Computed values

With r2SCAN+D4, we obtain for α-NaHg(001) (5.1 Å film) a density of states within about 0.2 eV of the Fermi level of 0.404 states/eV per atom.
With r2SCAN, we obtain for V2Ni8AlGa [P-1] a mean distance from Ga to its 12 nearest neighbours of 2.516 Å.
With PBEsol, we obtain for Na2LaYTe2S2 [P2/m] a bulk modulus of 34 GPa.
Calculations on CoCr2Te4(001) [C2/m] (11.6 Å film) with r2SCAN+rVV10 yield a net magnetic moment of 1.07 μB per atom.
Calculations on MgLa2Co2 [P4/mbm] with PET-OMat-S (machine-learned potential) yield a volume of 22.5 Å³ per atom.
Calculations on S at the O position (SO) in a sheet of GeO (1 in 16) with r2SCAN (remark: doubtful) yield an electron affinity of 2.89 eV.
Calculations on Sn at the Al position (SnAl) (next to 9 Al and 3 Cr) in gamma2-Cr5Al8 (1 in 16) with optPBE-vdW (remark: doubtful) yield a density of states within about 0.4 eV of the Fermi level of 0.770 states/eV per atom, a spin polarisation near the Fermi level of -4.75 %, a net spin moment of the cell of 4.128 μB and a largest spin moment on one atom of 0.917 μB.
Calculations on a neutral Nb-on-Fe antisite (NbFe) in Nb2FePtSn2 [I-42d] (24-atom cell) with r2SCAN+rVV10 yield a net spin moment of the cell of 2.923 μB and a largest spin moment on one atom of 1.306 μB.
With LDA, we obtain for Ge5S2Se2Te(11-20) [R3m] (5.9 Å film) a calculated band gap of 0.92 eV.
Calculations on the (010) surface of Pt2NiCuAl6 [Cm] (4.1 Å film) with GAM yield a work function of 4.50 eV.
Calculations on As at the Te position (AsTe) in Na5CuO2Te [P4/mmm] (1 in 4) with r2SCANh yield a calculated widest gap near the Fermi level of 1.646 eV, a calculated gap between filled and empty levels of 0.000 eV, a net spin moment of the cell of 1 μB and a largest spin moment on one atom of 0.595 μB.
Calculations on a neutral missing Ag atom (VAg) in CsMgAgSe2 [C2/m] (30-atom cell) with revPBE0 yield a calculated gap between filled and empty levels of 2.166 eV, a net spin moment of the cell of 1 μB and a largest spin moment on one atom of 0.281 μB.